Simulation summary

| Formula | Space group | Theory | Result |
|---|---|---|---|
| C₂₈H₂₆Mn₂N₄O₁₀ | P1̄, No. 2 | r2SCAN+rVV10 | mean N Bader volume 13.7 Å3; mean H Bader volume 5.4 Å3; mean Mn Bader volume 11.4 Å3; mean C Bader volume 9.3 Å3; mean O Bader volume 16.7 Å3 |
| rubidium copper mercury chloride Rb₃CuHg₂Cl₈ | P3̄m1, No. 164 | HSE | calculated band-gap energy 1.7 eV |
| hafnium titanium indium nitride HfTi₂InN | P4/mmm, No. 123 | r²SCAN | number of electrons in occupied 5d states per Hf atom 3.0; normalized first moment of the occupied Hf 5d projected density of states about E_F -2.65 eV; number of electrons in occupied 3d states per Ti atom 2.8; normalized first moment of the occupied Ti 3d projected density of states about E_F -2.00 eV; number of electrons in occupied 5s states per In atom 1.1; normalized first moment of the occupied In 5s projected density of states about E_F -6.91 eV |
| potassium silver tin chloride KAgSn₂Cl₆ | P1, No. 1 | r2SCAN+rVV10 shifted to the HSE06 gap | direct absorption edge (α = 1 μm⁻¹) 3.77 eV; calculated energy difference ΔE (absorption onset minus band gap) 0.01 eV; direct absorption edge (α = 10 μm⁻¹) 4.18 eV; coefficient of direct absorption for 589 nm light 0.00 per μm; ideal solar conversion efficiency of a 0.5 micron thick PV cell without phonon-assisted absorption 0.3 % |
| lanthanum sulfide La₃S₅ | P6₃/mcm, No. 193 | r²SCAN | volume-normalised absorption cross-section of a small spherical particle in water over 400–700 nm 2.6 μm²/μm³; volume-normalised absorption cross-section of a small spherical particle in water over 700–1350 nm 11 μm²/μm³ |
| La₃NTeSe | P2₁/m, No. 11 | HSE | calculated SOC-corrected band gap 0.00 eV |
| YbPt intermetallic | Pnma, No. 62 | r²SCAN | ε″ (interband, 3 eV) 12; ε″ (interband, 5 eV) 6.9 |
| Ca₄BiAsN | Cmcm, No. 63 | r2SCAN+rVV10 | ρ × λ (worst axis) 43.4 ×10⁻¹⁶ Ω m² |
| C₈H₁₄N₄O₄S₂Zn | C2/c, No. 15 | HSE | calculated band-gap energy 3.8 eV |
| Cs3CoO4 | Pnma | r2SCAN+U | site-resolved magnetic moment (Co) 2.36 μ_B |
| rubidium thorium chloride Rb₂ThCl₈ | C2/m, No. 12 | r2SCAN+rVV10 | VB1–VB2 splitting 0.16 eV |
| cesium lanthanum iodide Cs₃LaI₆ | P4₂/m, No. 84 | r2SCAN shifted to the HSE06 gap with spin–orbit coupling | long-wavelength refractive index 1.89; optical permittivity ε_opt 3.57; optical constant n at 589 nm 1.95; long-wavelength refractive-index anisotropy 0.012; birefringence (λ = 589 nm) 0.014; Abbe number 19 |
| potassium barium vanadium fluoride KBaVF₆ | P3m1, No. 156 | r2SCAN+U | distance to the convex hull 0.0 meV per atom; mass per unit volume 4.40 g/cm³ |
| bismuth tantalum selenide Bi₂Ta₃Se₆ | P6₃/mcm, No. 193 | r2SCAN+rVV10 | ε″ (interband, 3 eV) 11; ε″ (interband, 5 eV) 10 |
| MgTi₃ intermetallic | P6̄m2, No. 187 | r²SCAN | largest on-site spin moment (sphere-integrated) 0.45 μ_B |
| La₂Pt₆Al intermetallic | P3̄m1, No. 164 | r²SCAN | plasma energy ħω_p 3.73 eV; square root of the mean-square Fermi velocity 6.21 ×10⁵ m/s; product of electrical resistivity ρ and carrier mean free path λ 22.9 ×10⁻¹⁶ Ω m²; minimum plasma energy ħω_p 3.54 eV; highest plasma frequency ω_p in any direction 4.08 eV; ρλ product along the best axis 19.1 ×10⁻¹⁶ Ω m² |
| Ba3SrTa2O9 | P63/mmc | r2SCAN shifted to the HSE06 gap | RI at 589 nm (polarization ⊥ c) 1.97; n (E ∥ c, λ = 589 nm) 1.92 |
| Sr2Pd3Ge2 | C2/m | r²SCAN | electronic density of states at the Fermi level N(E_F) 0.22 per eV per atom |
| cesium bismuth cadmium telluride CsBiCdTe₃ | Cmcm, No. 63 | r2SCAN+rVV10 | distance to the convex hull 0.0 meV per atom; cohesion energy 2.72 eV/atom; mass per unit volume 6.16 g/cm³; formation energy per atom including spin-orbit coupling -0.644 eV/atom |
| LiAuCl4 | C2/c | r2SCAN+rVV10 | volume per atom 23 Å^3/atom |
| zinc indium vanadium oxide ZnInVO₄ | C2/m, No. 12 | r2SCAN+U | mean Zn Bader volume 11.3 Å3; mean In Bader volume 11.1 Å3; mean V Bader volume 8.0 Å3; mean O Bader volume 12.8 Å3 |
| cesium barium strontium chloride Cs₃BaSr₂Cl₉ | P3̄m1, No. 164 | r2SCAN+rVV10 | minimum Sr–Cl interatomic distance 2.80 Å; minimum Ba–Cl interatomic distance 2.98 Å; minimum Cs–Cl interatomic distance 3.72 Å |
| CmCuZnP₂ | P3m1, No. 156 | r²SCAN | size of the spin moment μ_S per curium atom with spin-orbit interaction included 6.52 μ_B; total m_s (with SOC) 6.83 μB per formula unit |
| Rb₄Au₃Cd intermetallic | Pmm2, No. 25 | r²SCAN | plasma energy ħω_p 2.57 eV; square root of the mean-square Fermi velocity 5.84 ×10⁵ m/s; product of electrical resistivity ρ and carrier mean free path λ 45.6 ×10⁻¹⁶ Ω m²; minimum plasma energy ħω_p 1.06 eV; highest plasma frequency ω_p in any direction 3.35 eV; ρλ product along the best axis 29.0 ×10⁻¹⁶ Ω m² |